1. CaMn2I6 (P-31m), Se substituting for I, 1 in 18: r2SCAN+rVV10 net spin magnetic moment per cell 29 Bohr magnetons, maximum site-projected spin moment 4.637 Bohr magnetons
2. Al3Ag3Co2(010) surface (Cm), 7.2 Å thick film: HSE03 (remark: doubtful) work function Φ 4.0 eV
3. Li2NaAsO4(010) surface (Pmn2_1), 10.4 Å thick film: TM (remark: doubtful: it includes the strain energy of another functional's geometry) specific surface energy 0.5 J/m^2
4. InBi3S6 (Cmc2_1), neutral bismuth monovacancy (V(Bi)) (site 1 of 2), 40 atoms per supercell, pure elements as reference: DFT-LDA (remark: doubtful: it includes the strain energy of another functional's geometry) defect formation enthalpy ΔHf 4.1 eV
5. CuAuYMg (F-43m): SevenNet-0 (machine-learned potential) formation energy from the elements -0.5 eV atom⁻¹
6. SnSi6 (C2/m): r²SCAN lattice constant a 6.857 Å, length of lattice vector b 3.960 Å, unit cell dimension c 22.82 Å
7. PtNaRbF6 (P312), neutral interstitial sodium (Na(i)), 27 atoms per supercell, pure elements as reference: PET-OMat-S (machine-learned potential) defect formation enthalpy ΔHf -2.5 eV
8. Y3RhPd2InSn2 (Amm2), (010) surface, 13.3 Å film: SOGGA computed bandgap energy 0.0 eV
9. ordered SrTa0.5Nb0.5O3 (P4/mmm), neutral tantalum monovacancy (V(Ta)), 40-atom supercell: r²SCAN mean outward NN displacement Δr around the defect 0.141 Å, displacement d_max of the most displaced host atom 0.345 Å
10. Hf3Co4Si4 (Immm): HSE electronic density of states near the Fermi level (within about 0.4 eV) 0.412 states/eV per atom
11. β′-molybdic anhydride, molybdenum-site germanium (Ge(Mo)) (site 2 of 2), site fraction 1/8: r2SCAN+rVV10 substitutional energy 5.9 eV
12. Ca3As2P (P-62m): HSE computed bandgap energy 0.5 eV
13. alpha-Si3N4 (P31c), Cd substituting for Si (site 2 of 2), 1 in 12: r2SCAN+D3(BJ)-ATM (remark: doubtful: the cell isn't fully relaxed) substitutional energy 8.7 eV
14. SnNiPdZr (F-43m): HSE (remark: doubtful: it includes the strain energy of another functional's geometry) formation energy from the elements -0.7 eV atom⁻¹
15. Mg6CrMnO8 (P4/mmm), neutral Mg vacancy (site 1 of 3), 32-atom cell: OFR2 electronic density of states near the Fermi level (within about 0.4 eV) 0.068 states/eV per atom, spin polarization near the Fermi level 99.97 %, net spin magnetic moment per cell 16 Bohr magnetons, maximum site-projected spin moment 4.249 Bohr magnetons
16. MgI2 (magnesium diiodide) (P3m1), atomically thin sheet, 4L: HSE06+D3 ionization potential (IP) 7.1 eV